Calculated properties

B2GP-PLYP-D3(BJ)//ωB97X-D3(BJ) predicts that gaseous Mo(NH2) (name: amidomolybdenum) (remark: not checked against measurements) has a VDE (anion) of 0.52 eV.

PBEsol gives Al substituting for Co at the (112)[11̄0] Σ3 symmetric tilt grain boundary in fluorite-type CoSi₂ (one segregated atom for every 1.04 nm² of boundary) (remark: not checked against measurements) an energy of the solute at its most stable segregation site minus that on a substitutional site in bulk CoSi₂ of -0.63 eV.

r²SCAN predicts that N on Si's site next to Sn on Si's site in diamond cubic Si (space group Fd-3m) (charge 0, C3v symmetry, local vibrational mode: the only one, 2-fold degenerate) has a mode frequency (harmonic) of 610 cm^-1, a harmonic vibrational frequency (64-site supercell, single k-point) of 587 cm^-1 and a harmonic vibrational frequency with the defect's ¹⁴N replaced by ¹⁵N of 594 cm^-1.

ωB97M-V/SMD//B3LYP-D4 predicts that the first transition state in the aqueous cleavage of the Si-O bond of SiF3-OSi(NH2)3 (a cluster model of silicon oxynitride) by HF with H3O⁺ (3 further explicit waters, etchant at 1 mol/L, its parts already together, associative path; at this point: Si-F forms and H transfer) has a Wiberg bond index (WBI) for the Si-O bond to the departing group of 0.77, an IAO partial charge of the central Si of 2.11 e, a q_IAO(leaving O) of -1.01 e and a Wiberg bond index of the forming Si–F bond of 0.11.